Q: What does r²SCAN+rVV10 on r²SCAN geometries give for an extra Zn atom in amorphous MgSiO3 (mean over cells' lowest sites) (remark: not checked against measurements; a learned potential made the glass)?
A: The transition level (+2/0) above E_v is 2.94 eV.

Q: What does harmonic transition-state theory on r²SCAN+rVV10//rev-vdW-DF2 give for the reaction IrO(Cp)* → IrO* + (Cp)* on Ir(100) (remark: the same calculation in rev-vdW-DF2 missed its lab check on barriers; an adsorbate's ring lies on the surface, and has nearly left its metal)?
A: The log10 of the forward rate coefficient in s⁻¹ at 200 °C is 11.0, the log10 of the forward rate coefficient in s⁻¹ at 300 °C is 11.4 and the log10 of the forward rate coefficient in s⁻¹ at 400 °C is 11.6.

Task: estimate the HSE result for the cadmium–vacancy complex (Cd_Ga–V_Ga) in hexagonal GaN (net magnetization 2 μB (q = +2), 1 μB (q = +1)) (remark: the same atoms are lower as another defect; such energies were too low in their lab check).
Answer: photon energy of vertical emission on electron capture at charge +2, if radiative 2.08 eV and vertical hole photoionization energy of the defect in charge state +2 1.13 eV

Q: What does RPBE//rev-vdW-DF2 give for the formation of CH₂OH* and H* from CH₃OH* on the Mo(110) slab with EtCp preadsorbed at a surface density of 2.3 nm⁻² (simulation cell of 1.75 nm² in the surface plane)?
A: The activation energy of the reverse reaction from the separately adsorbed products is 0.85 eV.

Q: What does LAK on r²SCAN geometries give for an O atom (bonded to 2 Ga and 1 Zn; 2.94 Å from the defect) at an O vacancy with one H 2.4 Å away (charge -1; as H on metal; the missing O was bonded to 1 Ga and 2 Zn; the metals nearest to the vacant site are Ga at 1.4 Å, Zn at 1.6 Å, Zn at 1.7 Å, Ga at 3.3 Å and Ga at 3.4 Å) in amorphous GaZnO_x (Ga/Zn = 1/1) (remark: such values missed their lab check; a learned potential made the glass; metals trap two of the electrons; the sign means little, as η is near 1)?
A: The oxygen-17 quadrupolar coupling C_Q is -3.59 MHz.

Q: What does collision-limit rate theory on ωB97M-V//ωB97X-D3(BJ) give for the gas-phase ligand exchange In(CH3)3 + Al(N(CH3)2)3 → In(N(CH3)2)(CH3)2 + Al(N(CH3)2)2(CH3) (remark: not checked against measurements; no saddle was found, and the real rate may be far lower; the pair may be trapped as a complex)?
A: The log10 of an upper limit on the rate constant (cm³ molecule⁻¹ s⁻¹) at 100 °C in the high-pressure limit is -14.3, the log10 of an upper limit on the rate constant (cm³ molecule⁻¹ s⁻¹) at 200 °C in the high-pressure limit is -13.2, the log10 of an upper limit on the rate constant (cm³ molecule⁻¹ s⁻¹) at 300 °C in the high-pressure limit is -12.5 and the log10 of an upper limit on the rate constant (cm³ molecule⁻¹ s⁻¹) at 400 °C in the high-pressure limit is -11.9.

Q: What does RPBE//rev-vdW-DF2 give for the reaction Ta(NH2)(Cp)* → TaCp(NH)* + H* on N-terminated ε-TaN(10-11) (remark: the barrier may be too low, as DFT didn't follow the whole path)?
A: The forward barrier E_a,fwd, referenced to the adsorbed reactant is 0.47 eV.

Task: estimate the harmonic transition-state theory on RPBE//rev-vdW-DF2 result for the reaction Al(CH3CH(CH2)CH3)2(Cp)* → Al(CH3CH(CH2)CH3)2* + (Cp)* on Al/Rh-terminated RhAl(110) (remark: an adsorbate's ring lies on the surface, and has nearly left its metal; no saddle was found on the path).
Answer: log10 of the forward rate coefficient in s⁻¹ at 200 °C 12.9, log10 of the forward rate coefficient in s⁻¹ at 300 °C 13.0 and log10 of the forward rate coefficient in s⁻¹ at 400 °C 13.0

Task: estimate the PBEsol ΔSCF on HSE06 geometries result for an added F atom (bonded to 2 Ga at 1.94 to 2.04 Å with an angle of 123°; 1.8 Å into the GaN from the interface at the Ga face (0001) of GaN) at an N vacancy with added 2 F (charge +1; 1.1 Å into the GaN from the interface at the Ga face (0001) of GaN) in a stack of Al₂O₃/GaN(0001) (remark: atoms' shifts narrowly missed their lab check; one small model of the interface; the glass has partly ordered; includes a wider rearrangement of the stack).
Answer: F 1s BE referenced to the GaN VBM (calibrated to a single experimental peak) 684.72 eV

Q: What does HSE give for a copper-on-magnesium substitution in cubic MgO (space group Fm3̄m) (net magnetization 2 μB (q = +1), 1 μB (q = 0))?
A: The donor level (+1/0) above E_v is 1.39 eV and the donor level (+1/0) below E_c is 5.15 eV.

Task: estimate the HSE06 ΔSCF on r²SCAN geometries result for a Zn atom (neighbours O at 1.95, 2.00 and 2.00 Å; H at 1.68 Å; nearest metal In at 3.03 Å; 1.68 Å from the defect) at an O vacancy holding two H (charge 0; as two H on metals; the missing O was bonded to 2 In and 2 Zn; nearest metals Zn at 1.8 Å, In at 2.2 Å, In at 2.4 Å, Zn at 2.6 Å and Ga at 3.3 Å) in amorphous In-Ga-Zn-O (In:Ga:Zn = 1:1:2) (remark: not checked against measurements; a learned potential made the glass).
Answer: XPS chemical shift ΔE_b of the Zn 2p level relative to its mean in the defect-free film 0.25 eV

Q: What does r²SCAN give for Re (space group P63/mmc) (in shear on (0001) along [1-100], other stresses relaxed) (remark: in r2SCAN the structure is unstable, or nearly so, even before it's strained)?
A: The minimum Re–Re distance at maximum stress among atoms that are neighbors in the unstrained crystal is 2.62 angstrom and the max. Re-Re interatomic distance at max. stress (zero-strain neighbor list) is 2.98 angstrom.